First-principles data

PBEsol predicts that MnFe₂Si in Fm3̄m has a formation enthalpy of -0.4 eV per atom.
HSE06 predicts that Ca2PdPtN2 in Pmmm has a computed bandgap of 0.0 eV.
r2SCAN predicts that Ta2BeNb3 in R-3m has a formation enthalpy of 0.2 eV per atom.
PBEsol gives Li₂ZnSiTe₄ in I4̄2m a mean atomic volume of 28 Å³ per atom.